Simulation summary

compound; symmetry; system; theory; result
ScZn2Zr; P4/mmm; -; DFT (LDA); DOS near E_F (about ±0.4 eV) 0.848 states/eV per atom
L12 Co3Ti; -; Ir at the Co position, sublattice concentration 1/24; DFT-PBEsol; "DOS near E_F (about ±0.4 eV) 1.336 states/eV per atom; near-E_F spin polarization -12.87 %; net spin magnetisation per cell 5.027 μ_B; maximum site-projected spin moment 0.360 μ_B"
Ca8Sb5P; I-4; neutral Sb interstitial, 28-atom cell; DFT-PBEsol; DOS near E_F (about ±0.4 eV) 0.387 states/eV per atom
GeNiZr4; I422; Sb at the Ge position, sublattice concentration 1/4; TM; DOS near E_F (about ±0.4 eV) 1.138 states/eV per atom
AsTe2Y3; P-3m1; -; DFT-PBEsol; DOS near E_F (about ±0.4 eV) 0.475 states/eV per atom
AlNi4Si3Y2; C222; -; DFT-HSE06; DOS near E_F (about ±0.4 eV) 0.422 states/eV per atom
AlCoCu; I4mm; -; DFT-PBEsol; DOS near E_F (about ±0.4 eV) 0.720 states/eV per atom
Ba10Bi4O3; I4/mmm; -; DFT-PBEsol; DOS near E_F (about ±0.4 eV) 0.465 states/eV per atom